Calculated properties

[DFT-r2SCAN] Ti2AlC in P63/mmc, Au hopping between interstitial positions: magnetic moment of Au (at the transition state) = 0 μB, relaxation volume (at the transition state) = 14.4 Å³, shortest Au-Al distance (at the transition state) = 2.32 Å, shortest Au-Ti distance (at the transition state) = 2.62 Å